With r²SCAN+U+rVV10, we obtain for Ti3PoCl7 (P3m1) a Ti magnetic moment of 0.87 μ_B and a Po magnetic moment of -0.09 μ_B.